the solution-phase oxidation by HO2⁻ of the Si–Si linkage in Si(OH)3–SiH(SiH3)2 (a cluster mimicking silicon, with water as solvent) (3 further explicit waters, etchant at 1 mol/L, multistep oxidation) was studied in PBE0-D3(BJ)/SMD//B3LYP-D4 (remark: this method missed its lab check; the change with temperature is unreliable), where its base-10 logarithm of the per-bond Eyring rate in s⁻¹ at 80 °C and an etchant concentration of 1 mol L⁻¹ equals 6.3.
the aqueous oxidation of the In-As bond of In(OH)2(H2O)-AsH2 (a cluster model of InAs) by H2O2 (no further explicit waters, etchant at 1 mol/L, multistep oxidation) was studied in PBE0-D3(BJ)/SMD//B3LYP-D4 (remark: this method missed its lab check; the change with temperature is unreliable; B3LYP-D4 and ωB97M-V disagree, so the saddle may be misplaced; the metal has fewer neighbors than in many solids, so may react far more easily than its film; the metal may hold too few waters; ωB97M-V's barriers on metals are below measured ones), where its base-10 logarithm of the per-bond Eyring rate in s⁻¹ at 80 °C and an etchant concentration of 1 mol L⁻¹ equals -2.7.
Within r²SCAN-D4/SMD//B3LYP-D4, the breaking of the Si-O bond in Si(OH)F2-OH with H2PO4⁻ as the aqueous etching species (3 further explicit waters, etchant at 1 mol/L, associative path) (remark: this method missed its lab check; the change with temperature is unreliable) is found to have a base-10 logarithm of the per-bond Eyring rate in s⁻¹ at 80 °C and an etchant concentration of 1 mol L⁻¹ of 6.4 and a base-10 logarithm of the per-bond Eyring rate in s⁻¹ at 160 °C and an etchant concentration of 1 mol L⁻¹ of 7.0.
the reaction of Si(NH2)2(OH)-NH2 (Si3N4 cluster model) with two HF in water to break the Si–N bond (3 further explicit waters, etchant at 1 mol/L, its parts already together, associative path) was studied in r²SCAN-D4/SMD//B3LYP-D4 (remark: this method missed its lab check; the change with temperature is unreliable; ωB97M-V's Si-N barriers are far below those from measured etch rates), where its common logarithm of the transition-state theory (TST) rate per bond per second with 1 molar pre-associated etchant at 80 °C equals 6.0.
the aqueous cleavage of the Si-O bond of SiF3-OTi(OH)3 (a cluster model of a silicate of Ti) by water (3 further explicit waters, in pure water, associative path) was studied in r²SCAN-D4/SMD//B3LYP-D4 (remark: this method missed its lab check; the change with temperature is unreliable; the vibrations don't confirm a saddle; the metal has fewer neighbors than in many solids, so may react far more easily than its film; the metal may hold too few waters; forms with a further bridge, which can be much lower, were left out), where its log10 of the pseudo-first-order Eyring rate constant per bond in s⁻¹ at 80 °C in pure water equals 6.3 and its log10 of the pseudo-first-order Eyring rate constant per bond in s⁻¹ at 160 °C in pure water equals 6.3.
the aqueous cleavage of the Sn-O bond of Sn(OH)3-OGa(OH)2(H2O) (a cluster model of an oxide of In, Ga, Zn or Sn, such as IGZO or ITO) by HF with H3O⁺ (3 further explicit waters, etchant at 1 mol/L, its parts already together, a path on which the metal first binds the new group) was studied in r²SCAN-D4/SMD//B3LYP-D4 (remark: this method missed its lab check; the change with temperature is unreliable; the metal has fewer neighbors than in many solids, so may react far more easily than its film; the metal may hold too few waters; ωB97M-V's barriers on metals are below measured ones; forms with a further bridge, which can be much lower, were left out), where its common logarithm of the transition-state theory (TST) rate per bond per second with 1 molar pre-associated etchant at 80 °C equals 4.1.
Within r²SCAN-D4/SMD//B3LYP-D4, the aqueous oxidation of the Ge-Ge bond of Ge(OGeH3)(GeH3)2-GeH3 (a cluster model of germanium under its native oxide) by HO2⁻ (3 further explicit waters, etchant at 1 mol/L, multistep oxidation) (remark: this method missed its lab check; the change with temperature is unreliable; ωB97M-V's barriers for Ge and SiGe are far above those from measured etch rates) is found to have a base-10 logarithm of the per-bond Eyring rate in s⁻¹ at 80 °C and an etchant concentration of 1 mol L⁻¹ of 6.4.
Within r²SCAN-D4/SMD//B3LYP-D4, F⁻-mediated splitting of ScF2(H2O)-OSc(OH)2(H2O) (Sc2O3 model cluster) at its Sc–O bond under aqueous conditions (3 further explicit waters, etchant at 1 mol/L, a path on which the metal first binds the new group) (remark: this method missed its lab check; the metal has fewer neighbors than in many solids, so may react far more easily than its film; the metal may hold too few waters; ωB97M-V's barriers on metals are below measured ones; forms with a further bridge, which can be much lower, were left out) is found to have a base-10 logarithm of the per-bond Eyring rate in s⁻¹ at 25 °C and an etchant concentration of 1 mol L⁻¹ of 5.0.
Si–Si bond cleavage by aqueous NH2O⁻ at the (111)-like SiH-Si corner site of the H-terminated Si10 cage cluster (3 further explicit waters, etchant at 1 mol/L, associative path) was studied in r²SCAN-D4/SMD//B3LYP-D4 (remark: this method missed its lab check; the change with temperature is unreliable), where its base-10 logarithm of the per-bond Eyring rate in s⁻¹ at 80 °C and an etchant concentration of 1 mol L⁻¹ equals 1.1.
Within LC-ωPBE-D3(BJ)/SMD//B3LYP-D4, the Si(OSiH3)2(SiH3)-H cluster (model of silicon's native oxide) with its Si-H bond oxidized by H2O2 and HCl in aqueous solution (3 further explicit waters, etchant at 1 mol/L, its parts already together, one-step oxidation) (remark: this method missed its lab check; the change with temperature is unreliable) is found to have a common logarithm of the transition-state theory (TST) rate per bond per second with 1 molar pre-associated etchant at 80 °C of -10.2.
Within ωB97M-V/C-PCM//B3LYP-D4, Si-O bond breaking by H2PO4⁻ in the water-solvated Si(OSiH3)(CH3)2-OSiH3 cluster model of a low-permittivity organosilicate (3 further explicit waters, etchant at 1 mol/L, associative path) (remark: this method missed its lab check; the change with temperature is unreliable) is found to have a base-10 logarithm of the per-bond Eyring rate in s⁻¹ at 80 °C and an etchant concentration of 1 mol L⁻¹ of -0.3 and a base-10 logarithm of the per-bond Eyring rate in s⁻¹ at 160 °C and an etchant concentration of 1 mol L⁻¹ of 0.2.
the aqueous cleavage of the Ti-O bond of Ti(OH)3-OTi(OH)3 (a cluster model of TiO2) by F⁻ (no further explicit waters, etchant at 1 mol/L, a path on which the metal first binds the new group) was studied in r²SCAN-D4/SMD//B3LYP-D4 (remark: this method missed its lab check; the change with temperature is unreliable; the metal has fewer neighbors than in many solids, so may react far more easily than its film; the metal may hold too few waters; with so few waters the barrier may be far off; ωB97M-V's barriers on metals are below measured ones; forms with a further bridge, which can be much lower, were left out), where its base-10 logarithm of the per-bond Eyring rate in s⁻¹ at 80 °C and an etchant concentration of 1 mol L⁻¹ equals 5.7.
Within r²SCAN-D4/SMD//B3LYP-D4, the cleavage of the W–O bond by aqueous OH⁻ in the WO2(OH)-OWO2OH cluster model of WO3 (2 further explicit waters, etchant at 1 mol/L, hydrolysis) (remark: this method missed its lab check; the change with temperature is unreliable; rough, as its top isn't a saddle; the metal has fewer neighbors than in many solids, so may react far more easily than its film; the metal may hold too few waters; ωB97M-V's barriers on metals are below measured ones; forms with a further bridge, which can be much lower, were left out) is found to have a base-10 logarithm of the per-bond Eyring rate in s⁻¹ at 80 °C and an etchant concentration of 1 mol L⁻¹ of 8.9.
the cleavage of the Al–N bond by aqueous OH⁻ in the Al(OH)2(H2O)-NH2 cluster model of AlN (3 further explicit waters, etchant at 1 mol/L, hydrolysis) was studied in ωB97M-V/C-PCM//B3LYP-D4 (remark: this method missed its lab check; the change with temperature is unreliable; the metal has fewer neighbors than in many solids, so may react far more easily than its film; the metal may hold too few waters; ωB97M-V's barriers on metals are below measured ones), where its base-10 logarithm of the per-bond Eyring rate in s⁻¹ at 80 °C and an etchant concentration of 1 mol L⁻¹ equals 12.9.
neutral Si–O bond hydrolysis in Si(OH)F2–OSiH3 (SiO2 cluster model) in water (4 further explicit waters, in pure water, associative path) was studied in ωB97M-V/C-PCM//B3LYP-D4 (remark: this method missed its lab check; the change with temperature is unreliable), where its log10 of the pseudo-first-order Eyring rate constant per bond in s⁻¹ at 80 °C in pure water equals 3.0 and its log10 of the pseudo-first-order Eyring rate constant per bond in s⁻¹ at 160 °C in pure water equals 2.9.
Within DLPNO-CCSD(T)/CBS//B3LYP-D4 plus ωB97M-V/SMD solvation, the aqueous cleavage of the Si-H bond of SiH2(NH2)-H (a cluster model of hydrogen-rich nitride or polysilazane) by water (3 further explicit waters, in pure water, associative path) (remark: this method missed its lab check; the change with temperature is unreliable; probably overstates the barrier, as another protonated group would leave first) is found to have a log10 of the pseudo-first-order Eyring rate constant per bond in s⁻¹ at 80 °C in pure water of -3.6 and a log10 of the pseudo-first-order Eyring rate constant per bond in s⁻¹ at 160 °C in pure water of -1.4.